Computed values

| crystal | symmetry | functional | average interband ε₂ between 800 and 2500 nm |
|---|---|---|---|
| LaMgNiGe2 | P4/nmm | r²SCAN | 22 |
| LaRhP | I41md | r²SCAN | 20 |
| Sc6AgZn5 | Cmmm | r²SCAN | 13 |
| Pt2ZrIn | Pmmn | r²SCAN | 31 |
| CoPd4Pt4 | I4/mmm | r²SCAN | 54 |
| Pd3Au4Bi | I4/mmm | r²SCAN | 51 |
| SrLaPd2As2 | P-3m1 | r²SCAN | 11 |
| HfTiB4 | P6/mmm | r²SCAN | 32 |
| TaNb2Al2 | P4/mbm | r²SCAN | 32 |
| TlTe | I4/mcm | r²SCAN+rVV10 | 14 |
| Sm2Ru3Ge5 | Ibam | r²SCAN | 27 |
| Y3BiSe2 | P-3m1 | r²SCAN+rVV10 | 18 |
| SrRhZn | P4/nmm | r²SCAN | 17 |
| Sc4RuZnGa2 | R-3m | r²SCAN | 34 |
| Na3PdAs3 | C2/m | r²SCAN | 12 |
| Hf3NbZn2 | P4/mmm | r²SCAN | 26 |
| Cs3Bi2 | C2/c | r²SCAN+rVV10 | 2.1 |
| Hf3ZrPt2 | P4mm | r²SCAN | 30 |
| BaPd2P2 | P4/mmm | r²SCAN | 12 |
| Hf2NiAu3Al2 | P3m1 | r²SCAN | 24 |
| Mo2N | Pmmn | r²SCAN | 25 |
| Nb2V3Fe | P63/mmc | r²SCAN | 47 |
| PrNiP | P63/mmc | r²SCAN | 21 |
| ZrCuIn | P-62m | r²SCAN | 39 |
| Hf3Nb2In3 | Immm | r²SCAN | 38 |
| TiTaMo6 | P4/mmm | r²SCAN | 40 |
| La5Al2Ge2 | Cmce | r²SCAN | 32 |
| La8C3NCl4 | R-3m | r²SCAN | 10 |
| Co3NiRh4 | I4/mmm | r²SCAN | 45 |
| Cu3Au12Zn | P4/mmm | r²SCAN | 27 |
| CaMg2Au8 | C2/m | r²SCAN | 49 |
| ZrSb | P63/mmc | r²SCAN+rVV10 | 34 |